DFT results

Task: estimate the LDA on r²SCAN+rVV10 geometries result for a vacuum-separated HfO2 (010) slab containing 6 cation planes and constructed from the non-centrosymmetric orthorhombic structure (space group Pca2_1) (polar axis c, 2×1 cell, bare, doped with 1 Ti for Hf per 53 Å² cell, dopants in the outermost cation layer at the face with the higher vacuum level before doping) (remark: not checked against measurements).
Answer: energy to dissolve rutile TiO2 in the host and precipitate monoclinic HfO2 -0.624 eV per Ti and doping-induced change in the vacuum-level step (face with the higher undoped vacuum level minus face with the lower) -0.18 eV